First-principles data

Crystal, Symmetry, Case, Functional, Remark, Result
CaPd3O4, "Pm-3n, No. 223", "H_O center, on 1 of 16 sublattice sites", DFT (PBE), doubtful: it includes the strain energy of another functional's geometry, ΔE_sub 2.22 eV
Ta4As3P, "C2, No. 5", -, HSE06@PBE, -, computed widest band gap in the vicinity of the Fermi level 0.334 eV
Ba2GeSe2Te2, "P21/m, No. 11", "I_Te center (site 2 of 2), on 1 of 8 sublattice sites", DFT (PBEsol), -, cell length a 7.312 Å; cell length b 7.155 Å; c 9.254 Å; mean separation between the doped site and its nearest neighbour (NN) 3.054 Å; change in cell volume per atom -0.247 %
PdSeS(010) surface, "P21/c, No. 14", 8.5-Å-thick slab, DFT (PBEsol), -, specific surface energy 0.62 J m⁻²
Mo2GaC MAX phase, "P63/mmc, No. 194", "Sn_Ga center, doped with 12.5% tin, biaxially strained by +1.2% in the ordered crystal's own (0001) plane", DFT (PBEsol), -, cell length a 3.068 Å; c 13.05 Å; average bond length at the dopant site (12 nearest neighbors) 2.943 Å; change in cell volume per atom 1.085 %
CdMgAl3GaO8, "R3m, No. 160", -, r2SCAN+D3(BJ), -, computed band gap 3.82 eV
TiNbRu4Al2, "R-3m, No. 166", -, r2SCAN meta-GGA, -, cell length a 4.316 Å; c 21.13 Å
manganese sulfide (MnS), "R-3m, No. 166", "neutral Va_S center, simulation box of 28 atoms", DFT (PBEsol), -, computed widest band gap in the vicinity of the Fermi level 0.384 eV; computed energy of the lowest unoccupied state relative to the highest occupied state 0.384 eV
WMoO6, "P4cc, No. 103", -, DFT (PBEsol), -, cell length a 5.200 Å; c 7.975 Å; density ρ 5.788 g/cm3; mean nearest-neighbour distance 1.812 Å; average distance d_avg from W to the 5 nearest atoms 1.867 Å
W2Co2BAs, Pmn21, "(100) surface, 5.1 Å film", DFT (PBEsol), -, mean nearest-neighbour distance 2.157 Å; film thickness measured between the outermost atomic centers 4.219 Å; shortest interatomic distance 1.974 Å
Ga8Se5Te3, -, isolated sheet, DFT (PBEsol), doubtful, CBM depth below vacuum 3.90 eV
marcasite-type osmium diphosphide(010) surface, -, 5.9-Å-thick slab, DFT (PBE), -, ionization potential 5.09 eV